Calculated properties

monoclinic Pd1 S3 Si1 in #12, Bi substituting for Pd (Bi_Pd), 1 in 6 | rVV10 (remark: doubtful: the moment doesn't fit the electron count, so bands are partly filled on this k-mesh) | net spin moment of the cell: 0.781 μB | largest spin moment on one atom: 0.359 μB
Ti3Ir2Pt, (101) film, about 11 Å thick ({301} on the underlying tetragonal axes), with Co for the outermost Ir | vdW-DF2 | work function: 4.6 eV
rhombohedral Ge4 Ti6 Zr1 in #166, (0001) face, 14.0 Å film | hybrid DFT (HSE06) | calculated band gap: 0.0 eV
monoclinic In4 S1 Se1 in #6 | RPA@r2SCAN (remark: doubtful: it includes the strain energy of another functional's geometry) | energy of mixing from In2Se and In2S in the Cmcm structure: 5.637 meV/atom
VRuCoGa in F-43m | OFR2 | density of states within about 0.2 eV of the Fermi level: 0.697 states/eV per atom | mean Fermi velocity: 2.079 10⁵ m/s | spin polarisation near the Fermi level: 93.67 % | largest spin moment on one atom: 0.881 μB
Sc2HfB6 in P6/mmm, (10-10) surface, 4.7 Å film | r2SCAN+SOC (remark: doubtful: it includes the strain energy of another functional's geometry) | surface energy: 3.1 J/m²
tetragonal Np1 Sb1 Se1 in #129 | AM05+SOC | density of states within about 0.4 eV of the Fermi level: 1.759 states/eV per atom | largest spin moment on one atom: 3.328 μB | largest orbital moment on one atom, in size: 3.222 μB
AuAg4Al in Cmmm | DFT (PBEsol) | density of states within about 0.2 eV of the Fermi level: 0.275 states/eV per atom
monoclinic Ag3 Cu4 in #8 | DFT (PBEsol) | lowest optical phonon at the zone centre (negative if imaginary): 81.74 cm⁻¹
ScPdP in P31m, Ag substituting for Pd, 1 in 9 | DFT (r2SCAN) | substitution energy: 1.5 eV
orthorhombic Fe8 Ni1 Pt3 in #47, neutral vacant Ni site (Vac_Ni), 48-atom cell | DFT (PBEsol) | density of states within about 0.4 eV of the Fermi level: 1.120 states/eV per atom | spin polarisation near the Fermi level: -29.39 % | net spin moment of the cell: 90.62 μB | largest spin moment on one atom: 2.766 μB
tetragonal S4 Te1 Zn5 in #82, (100) face, 8.7 Å film | DFT (r2SCAN) | electron affinity: 3.7 eV
CoAg2Cu in R3m, (11-20) surface, 6.8 Å film | DFT (PBEsol) | net moment: 0.4 μB per atom
trigonal Hf2 S6 Sn1 in #162 | DFT (LDA) | mean electron mass: 0.55 electron masses
LiCa2Y3S6 in C2/m | PET-OMat-S (machine-learned potential) | transverse speed of sound in a polycrystal: 3.467 km/s | elastic Debye temperature: 411.0 K
Li2Ba2ThS5 in C2/m, (100) surface, 12.0 Å film | DFT (PBEsol) | surface energy: 0.5 J/m²
rhombohedral Al3 As3 In1 Sb1 in #160, (11-20) face, 8.4 Å film | SCAN+rVV10 (remark: doubtful: it includes the strain energy of another functional's geometry) | surface energy: 0.7 J/m²
tetragonal Ga2 In1 Te4 in #82, neutral vacant Te site (Vac_Te), 35-atom cell | DFT (PBEsol) | density of states within about 0.4 eV of the Fermi level: 0.237 states/eV per atom
cubic Ca1 Sc1 Zn4 in #216, Hg substituting for Zn (Hg_Zn), 1 in 16 | r2SCAN-L | density of states within about 0.4 eV of the Fermi level: 0.546 states/eV per atom
hexagonal magnesium silicide in #189 | MS-PBEl | density of states within about 0.4 eV of the Fermi level: 0.209 states/eV per atom
orthorhombic Co1 Cs2 O4 Si1 in #36, Al substituting for Si (Al_Si), 1 in 4 | hybrid DFT (HSE06) (remark: doubtful) | calculated widest gap near the Fermi level: 1.545 eV | calculated gap between filled and empty levels: 0.764 eV
tetragonal Ge1 K2 Mg1 Se4 in #121, (001) face, 10.0 Å film | hybrid DFT (HSE06) | ionization potential: 5.6 eV
trigonal As2 Cs1 K1 Zn2 in #164, (11-20) face, 4.2 Å film | DFT (r2SCAN) | surface energy: 0.4 J/m²
trigonal Ba3 Cr2 O9 Zr1 in #164, neutral vacant O site (Vac_O) (next to 2 Cr), 30-atom cell, from the pure elements | BEEF-vdW (remark: doubtful: it includes the strain energy of another functional's geometry) | defect formation energy: 3.1 eV
orthorhombic Co5 Cu1 Ti6 in #71, Ga substituting for Co (Ga_Co) (site 2 of 3), 1 in 10 | DFT (PBEsol) (remark: doubtful: it relaxed to a cell whose proportions differ from the given one's by over 8%) | substitution energy: 0.2 eV
orthorhombic Co3 Eu2 Ru1 Si4 in #21 | DFT (r2SCAN) | density of states within about 0.4 eV of the Fermi level: 1.189 states/eV per atom | spin polarisation near the Fermi level: 63.43 % | shear modulus (Hill average): 83.67 GPa | Young's modulus (Hill average): 199.3 GPa | highest zone-centre vibration of the computed cell: 413.8 cm⁻¹ | largest spin moment on one atom: 6.707 μB
La4PtSeS2 in P2/m | DFT (r2SCAN) | density of states within about 0.4 eV of the Fermi level: 0.649 states/eV per atom
monoclinic In1 Sb1 Te4 in #12 | DFT (PBEsol) | lowest optical phonon at the zone centre (negative if imaginary): 38.76 cm⁻¹
orthorhombic Ca2 Ir1 Ru1 Sn4 in #38, Ag substituting for Ir (Ag_Ir), 1 in 4 | DFT (r2SCAN) | lattice constant a: 7.578 Å | lattice constant b: 4.347 Å | lattice constant c: 10.95 Å | mean distance from the doped site to its 9 nearest neighbours: 2.980 Å | change in volume per atom: 1.040 %
tetragonal Ag1 Pd5 Y2 in #139, neutral Y-on-Ag antisite (Y_Ag), 32-atom cell, from the pure elements | hybrid DFT (HSE06) (remark: doubtful: it includes the strain energy of another functional's geometry) | defect formation energy: 1.4 eV
tetragonal Hf1 Ni1 Si2 in #129, Au substituting for Ni (Au_Ni), 1 in 8 | MS-B86bl (remark: doubtful: it includes the strain energy of another functional's geometry) | substitution energy: 1.3 eV
rhombohedral Cu1 Ta2 V3 in #166 | DFT (PBEsol) | volume: 14 Å³ per atom